formula	space group	theory	result	measured
Sr3MnTi2O9	P-3m1	Boltzmann equation in the hybrid HSE06	proportion of lattice thermal conductivity due to interband phonon tunnelling at 300 K (Boltzmann transport, HSE06) 17.73 %; HSE06 average phonon linewidth-to-frequency ratio at 300 K 3.0 %	-
indium tin selenide (In2SnSe)	I-42d, No. 122	Boltzmann equation in the hybrid HSE06	proportion of lattice thermal conductivity due to interband phonon tunnelling at 300 K (Boltzmann transport, HSE06) 2.78 %; average phonon linewidth as a percentage of frequency at 300 K from a BTE calculation at the HSE06 level 2.07 %	-
CaZnOS	P63mc	Boltzmann equation in the hybrid HSE06	proportion of lattice thermal conductivity due to interband phonon tunnelling at 300 K (Boltzmann transport, HSE06) 1.85 %; ratio of κ_L along the most conductive direction to that along the least conductive at 300 K (Boltzmann transport, HSE06) 1.34; κ_L along the lowest-κ_L direction (HSE06, 300 K) 5.34 W m⁻¹ K⁻¹; average phonon linewidth as a percentage of frequency at 300 K from a BTE calculation at the HSE06 level 1.74 %; mean phonon thermal conductivity at 300 K from Boltzmann transport with the HSE06 hybrid functional 6.54 W m⁻¹ K⁻¹	-
iron gallium selenide (FeGa2Se4)	P-42m, No. 111	Boltzmann equation in the hybrid HSE06	proportion of lattice thermal conductivity due to interband phonon tunnelling at 300 K (Boltzmann transport, HSE06) 0.61 %; average phonon linewidth as a percentage of frequency at 300 K from a BTE calculation at the HSE06 level 0.61 %	-
aluminum molybdenum oxide (Al2MoO6)	P42/mnm, No. 136	Boltzmann equation in the hybrid HSE06	proportion of lattice thermal conductivity due to interband phonon tunnelling at 300 K (Boltzmann transport, HSE06) 8.55 %; ratio of κ_L along the most conductive direction to that along the least conductive at 300 K (Boltzmann transport, HSE06) 1.22; HSE06 Boltzmann-transport lattice thermal conductivity κ_l along the poorest-conducting direction at 300 K 8.50 W m⁻¹ K⁻¹; HSE06 average phonon linewidth-to-frequency ratio at 300 K 2.6 %; average lattice thermal conductivity at 300 K (HSE06) 9.77 W m⁻¹ K⁻¹	-
SrSi6N8	Imm2, No. 44	Boltzmann equation in the hybrid HSE06	proportion of lattice thermal conductivity due to interband phonon tunnelling at 300 K (Boltzmann transport, HSE06) 2.83 %; average phonon linewidth as a percentage of frequency at 300 K from a BTE calculation at the HSE06 level 0.99 %	-
Hf2(CN2)N2	P-3m1, No. 164	Boltzmann equation in the hybrid HSE06	proportion of lattice thermal conductivity due to interband phonon tunnelling at 300 K (Boltzmann transport, HSE06) 9.00 %; ratio of κ_L along the most conductive direction to that along the least conductive at 300 K (Boltzmann transport, HSE06) 1.06; HSE06 Boltzmann-transport lattice thermal conductivity κ_l along the poorest-conducting direction at 300 K 3.25 W m⁻¹ K⁻¹; average phonon linewidth as a percentage of frequency at 300 K from a BTE calculation at the HSE06 level 4.30 %; average lattice thermal conductivity at 300 K (HSE06) 3.4 W m⁻¹ K⁻¹	-
Cd2SnSiP4	I-4, No. 82	Boltzmann equation in the hybrid HSE06	proportion of lattice thermal conductivity due to interband phonon tunnelling at 300 K (Boltzmann transport, HSE06) 0.41 %; ratio of κ_L along the most conductive direction to that along the least conductive at 300 K (Boltzmann transport, HSE06) 1.09; HSE06 Boltzmann-transport lattice thermal conductivity κ_l along the poorest-conducting direction at 300 K 12.42 W m⁻¹ K⁻¹; average phonon linewidth as a percentage of frequency at 300 K from a BTE calculation at the HSE06 level 0.95 %; average lattice thermal conductivity at 300 K (HSE06) 13.2 W m⁻¹ K⁻¹	-
YCrTeO6	P-31c, No. 163	Boltzmann equation in the hybrid HSE06	proportion of lattice thermal conductivity due to interband phonon tunnelling at 300 K (Boltzmann transport, HSE06) 2.47 %; HSE06 average phonon linewidth-to-frequency ratio at 300 K 0.8 %	-
Al5As3Se3	Pmm2, No. 25	Boltzmann equation in the hybrid HSE06	proportion of lattice thermal conductivity due to interband phonon tunnelling at 300 K (Boltzmann transport, HSE06) 0.94 %; κ_L,max/κ_L,min (HSE06, 300 K) 2.56; κ_L along the lowest-κ_L direction (HSE06, 300 K) 9.06 W m⁻¹ K⁻¹; HSE06 average phonon linewidth-to-frequency ratio at 300 K 0.5 %; mean phonon thermal conductivity at 300 K from Boltzmann transport with the HSE06 hybrid functional 15.24 W m⁻¹ K⁻¹	-
magnesium cadmium zinc oxide (Mg2CdZnO4)	I-42m, No. 121	Boltzmann equation in the hybrid HSE06	proportion of lattice thermal conductivity due to interband phonon tunnelling at 300 K (Boltzmann transport, HSE06) 1.00 %; ratio of κ_L along the most conductive direction to that along the least conductive at 300 K (Boltzmann transport, HSE06) 1.68; HSE06 Boltzmann-transport lattice thermal conductivity κ_l along the poorest-conducting direction at 300 K 16.63 W m⁻¹ K⁻¹; average phonon linewidth as a percentage of frequency at 300 K from a BTE calculation at the HSE06 level 0.90 %; average lattice thermal conductivity at 300 K (HSE06) 24.2 W m⁻¹ K⁻¹	-
KSbO3 (potassium metaantimonate)	R-3, No. 148	Boltzmann equation in the hybrid HSE06	proportion of lattice thermal conductivity due to interband phonon tunnelling at 300 K (Boltzmann transport, HSE06) 3.16 %; ratio of κ_L along the most conductive direction to that along the least conductive at 300 K (Boltzmann transport, HSE06) 3.50; HSE06 Boltzmann-transport lattice thermal conductivity κ_l along the poorest-conducting direction at 300 K 2.38 W m⁻¹ K⁻¹; average phonon linewidth as a percentage of frequency at 300 K from a BTE calculation at the HSE06 level 1.67 %; average lattice thermal conductivity at 300 K (HSE06) 6.36 W m⁻¹ K⁻¹	-
Nd2S3 (neodymium(III) sulfide)	Pnma, No. 62	Boltzmann equation in the hybrid HSE06	proportion of lattice thermal conductivity due to interband phonon tunnelling at 300 K (Boltzmann transport, HSE06) 8.04 %; κ_L,max/κ_L,min (HSE06, 300 K) 2.09; κ_L along the lowest-κ_L direction (HSE06, 300 K) 1.78 W m⁻¹ K⁻¹; HSE06 average phonon linewidth-to-frequency ratio at 300 K 2.1 %; mean phonon thermal conductivity at 300 K from Boltzmann transport with the HSE06 hybrid functional 2.61 W m⁻¹ K⁻¹	thermal conductivity 2.26 W/(m K) (α, 300 K, approximate)
AgAl3As2Se2	P-4m2, No. 115	Boltzmann equation in the hybrid HSE06	proportion of lattice thermal conductivity due to interband phonon tunnelling at 300 K (Boltzmann transport, HSE06) 3.47 %; ratio of κ_L along the most conductive direction to that along the least conductive at 300 K (Boltzmann transport, HSE06) 3.03; HSE06 Boltzmann-transport lattice thermal conductivity κ_l along the poorest-conducting direction at 300 K 1.36 W m⁻¹ K⁻¹; average phonon linewidth as a percentage of frequency at 300 K from a BTE calculation at the HSE06 level 2.24 %; mean phonon thermal conductivity at 300 K from Boltzmann transport with the HSE06 hybrid functional 3.21 W m⁻¹ K⁻¹; isotropically averaged κ_ph for 20 nm grains at 300 K at the HSE06 level 1.62 W m⁻¹ K⁻¹	-
calcium iron oxide (CaFe3O5)	Cmcm, No. 63	Boltzmann equation in the hybrid HSE06	proportion of lattice thermal conductivity due to interband phonon tunnelling at 300 K (Boltzmann transport, HSE06) 12.48 %; average phonon linewidth as a percentage of frequency at 300 K from a BTE calculation at the HSE06 level 3.64 %	-
chalcopyrite copper aluminum ditelluride	-	Boltzmann equation in the hybrid HSE06	proportion of lattice thermal conductivity due to interband phonon tunnelling at 300 K (Boltzmann transport, HSE06) 1.24 %; κ_L,max/κ_L,min (HSE06, 300 K) 1.02; κ_L along the lowest-κ_L direction (HSE06, 300 K) 8.34 W m⁻¹ K⁻¹; HSE06 average phonon linewidth-to-frequency ratio at 300 K 1.1 %; mean phonon thermal conductivity at 300 K from Boltzmann transport with the HSE06 hybrid functional 8.39 W m⁻¹ K⁻¹	thermal conductivity 0.0325 W/(cm K), or 3.25 W/(m K) (chalcopyrite)
Na2GeS3	P21/c, No. 14	Boltzmann equation in the hybrid HSE06	proportion of lattice thermal conductivity due to interband phonon tunnelling at 300 K (Boltzmann transport, HSE06) 26.81 %; ratio of κ_L along the most conductive direction to that along the least conductive at 300 K (Boltzmann transport, HSE06) 1.60; κ_L along the lowest-κ_L direction (HSE06, 300 K) 0.639 W m⁻¹ K⁻¹; average phonon linewidth as a percentage of frequency at 300 K from a BTE calculation at the HSE06 level 7.60 %; mean phonon thermal conductivity at 300 K from Boltzmann transport with the HSE06 hybrid functional 0.82 W m⁻¹ K⁻¹	-
fluoborite (Mg3(BO3)F3)	-	Boltzmann equation in the hybrid HSE06	proportion of lattice thermal conductivity due to interband phonon tunnelling at 300 K (Boltzmann transport, HSE06) 5.38 %; ratio of κ_L along the most conductive direction to that along the least conductive at 300 K (Boltzmann transport, HSE06) 2.50; HSE06 Boltzmann-transport lattice thermal conductivity κ_l along the poorest-conducting direction at 300 K 7.47 W m⁻¹ K⁻¹; average phonon linewidth as a percentage of frequency at 300 K from a BTE calculation at the HSE06 level 1.10 %; average lattice thermal conductivity at 300 K (HSE06) 11.2 W m⁻¹ K⁻¹	-
magnesium manganese tungsten oxide (Mg2MnWO6)	R3, No. 146	Boltzmann equation in the hybrid HSE06	proportion of lattice thermal conductivity due to interband phonon tunnelling at 300 K (Boltzmann transport, HSE06) 6.84 %; average phonon linewidth as a percentage of frequency at 300 K from a BTE calculation at the HSE06 level 2.36 %	-
sodium copper zirconium selenide (NaCuZrSe3)	Pnma, No. 62	Boltzmann equation in the hybrid HSE06	proportion of lattice thermal conductivity due to interband phonon tunnelling at 300 K (Boltzmann transport, HSE06) 15.55 %; average phonon linewidth as a percentage of frequency at 300 K from a BTE calculation at the HSE06 level 4.80 %; average lattice thermal conductivity at 300 K (HSE06) 1.3 W m⁻¹ K⁻¹	-
MnAs2O6	P-31m, No. 162	Boltzmann equation in the hybrid HSE06	proportion of lattice thermal conductivity due to interband phonon tunnelling at 300 K (Boltzmann transport, HSE06) 2.00 %; HSE06 average phonon linewidth-to-frequency ratio at 300 K 1.0 %	-
LaMgB5O10 (lanthanum magnesium pentaborate)	P21/c, No. 14	Boltzmann equation in the hybrid HSE06	proportion of lattice thermal conductivity due to interband phonon tunnelling at 300 K (Boltzmann transport, HSE06) 14.47 %; average phonon linewidth as a percentage of frequency at 300 K from a BTE calculation at the HSE06 level 1.13 %	-
calcium aluminum nitride (Ca3AlN3)	P21/c, No. 14	Boltzmann equation in the hybrid HSE06	proportion of lattice thermal conductivity due to interband phonon tunnelling at 300 K (Boltzmann transport, HSE06) 22.43 %; ratio of κ_L along the most conductive direction to that along the least conductive at 300 K (Boltzmann transport, HSE06) 1.11; HSE06 Boltzmann-transport lattice thermal conductivity κ_l along the poorest-conducting direction at 300 K 3.08 W m⁻¹ K⁻¹; average phonon linewidth as a percentage of frequency at 300 K from a BTE calculation at the HSE06 level 2.52 %; average lattice thermal conductivity at 300 K (HSE06) 3.22 W m⁻¹ K⁻¹	-
strontium magnesium gallium nitride (SrMg2Ga2N4)	Cm, No. 8	Boltzmann equation in the hybrid HSE06	proportion of lattice thermal conductivity due to interband phonon tunnelling at 300 K (Boltzmann transport, HSE06) 1.98 %; κ_L,max/κ_L,min (HSE06, 300 K) 2; κ_L along the lowest-κ_L direction (HSE06, 300 K) 6.56 W m⁻¹ K⁻¹; HSE06 average phonon linewidth-to-frequency ratio at 300 K 1.2 %; mean phonon thermal conductivity at 300 K from Boltzmann transport with the HSE06 hybrid functional 8.95 W m⁻¹ K⁻¹	-
ZnHfN2	P3m1	Boltzmann equation in the hybrid HSE06	proportion of lattice thermal conductivity due to interband phonon tunnelling at 300 K (Boltzmann transport, HSE06) 2.04 %; ratio of κ_L along the most conductive direction to that along the least conductive at 300 K (Boltzmann transport, HSE06) 1.16; HSE06 Boltzmann-transport lattice thermal conductivity κ_l along the poorest-conducting direction at 300 K 9.11 W m⁻¹ K⁻¹; HSE06 average phonon linewidth-to-frequency ratio at 300 K 2.9 %; mean phonon thermal conductivity at 300 K from Boltzmann transport with the HSE06 hybrid functional 10.10 W m⁻¹ K⁻¹	-
potassium platinum sulfide (KPt2S3)	R-3m, No. 166	Boltzmann equation in the hybrid HSE06	proportion of lattice thermal conductivity due to interband phonon tunnelling at 300 K (Boltzmann transport, HSE06) 4.75 %; ratio of κ_L along the most conductive direction to that along the least conductive at 300 K (Boltzmann transport, HSE06) 8.40; κ_L along the lowest-κ_L direction (HSE06, 300 K) 0.505 W m⁻¹ K⁻¹; average phonon linewidth as a percentage of frequency at 300 K from a BTE calculation at the HSE06 level 1.59 %; mean phonon thermal conductivity at 300 K from Boltzmann transport with the HSE06 hybrid functional 3.00 W m⁻¹ K⁻¹	-
In3GaP4	P-43m	Boltzmann equation in the hybrid HSE06	proportion of lattice thermal conductivity due to interband phonon tunnelling at 300 K (Boltzmann transport, HSE06) 0.00 %; ratio of κ_L along the most conductive direction to that along the least conductive at 300 K (Boltzmann transport, HSE06) 1.00; HSE06 Boltzmann-transport lattice thermal conductivity κ_l along the poorest-conducting direction at 300 K 54.57 W m⁻¹ K⁻¹; HSE06 average phonon linewidth-to-frequency ratio at 300 K 0.3 %; average lattice thermal conductivity at 300 K (HSE06) 54.57 W m⁻¹ K⁻¹	-
Ag2ZnSnS4 (silver zinc tin sulfide)	I-42m, No. 121	Boltzmann equation in the hybrid HSE06	proportion of lattice thermal conductivity due to interband phonon tunnelling at 300 K (Boltzmann transport, HSE06) 5.80 %; ratio of κ_L along the most conductive direction to that along the least conductive at 300 K (Boltzmann transport, HSE06) 1.33; HSE06 Boltzmann-transport lattice thermal conductivity κ_l along the poorest-conducting direction at 300 K 1.73 W m⁻¹ K⁻¹; average phonon linewidth as a percentage of frequency at 300 K from a BTE calculation at the HSE06 level 3.27 %; average lattice thermal conductivity at 300 K (HSE06) 2.1 W m⁻¹ K⁻¹	-
CuV2O6 (copper metavanadate)	P-1, No. 2	Boltzmann equation in the hybrid HSE06	proportion of lattice thermal conductivity due to interband phonon tunnelling at 300 K (Boltzmann transport, HSE06) 10.24 %; HSE06 average phonon linewidth-to-frequency ratio at 300 K 3.2 %	-
europium gadolinium telluride (EuGd2Te4)	P2/m, No. 10	Boltzmann equation in the hybrid HSE06	proportion of lattice thermal conductivity due to interband phonon tunnelling at 300 K (Boltzmann transport, HSE06) 3.57 %; average phonon linewidth as a percentage of frequency at 300 K from a BTE calculation at the HSE06 level 1.25 %	-
K2SiAs2	Ibam, No. 72	Boltzmann equation in the hybrid HSE06	proportion of lattice thermal conductivity due to interband phonon tunnelling at 300 K (Boltzmann transport, HSE06) 8.36 %; ratio of κ_L along the most conductive direction to that along the least conductive at 300 K (Boltzmann transport, HSE06) 3.26; HSE06 Boltzmann-transport lattice thermal conductivity κ_l along the poorest-conducting direction at 300 K 0.77 W m⁻¹ K⁻¹; average phonon linewidth as a percentage of frequency at 300 K from a BTE calculation at the HSE06 level 3.09 %; average lattice thermal conductivity at 300 K (HSE06) 1.4 W m⁻¹ K⁻¹	-
lithium niobium oxide (Li5NbO5)	C2/m, No. 12	Boltzmann equation in the hybrid HSE06	proportion of lattice thermal conductivity due to interband phonon tunnelling at 300 K (Boltzmann transport, HSE06) 23.44 %; ratio of κ_L along the most conductive direction to that along the least conductive at 300 K (Boltzmann transport, HSE06) 2.35; HSE06 Boltzmann-transport lattice thermal conductivity κ_l along the poorest-conducting direction at 300 K 2.30 W m⁻¹ K⁻¹; average phonon linewidth as a percentage of frequency at 300 K from a BTE calculation at the HSE06 level 6.80 %; average lattice thermal conductivity at 300 K (HSE06) 3.41 W m⁻¹ K⁻¹	-